DFT results

When the (11-20) surface plane of LaHg2 (P6/mmm) (7.5 Å film) is calculated with DFT (PBEsol) (remark: doubtful), the shortest distance between two atoms is 2.916 Å.
We ran PET-OMAD-S+D3(BJ) (machine-learned potential) on K4AgAuAs2 (C2/m) and found that its transverse speed of sound in a polycrystal is 1.788 km/s and its elastic Debye temperature is 198.6 K.
We ran DFT (PBEsol) on the (010) surface of HfZrO4 (Pmmn) (3.6 Å film) and found that its ionization energy is 6.14 eV.
We ran DFT (PBE) on SnSiC2 (P6_3mc) and found that its volume is 13.4 Å³/atom.